Simulation summary

Within r2SCAN's bands with HSE06's correction to the gap (without spin-orbit coupling), orthorhombic RbAgO2 (Cmcm) (temperature: 300, carriers: electrons, doping: 19) is found to have a calculated electronic band gap of the bands employed of 2.75 eV.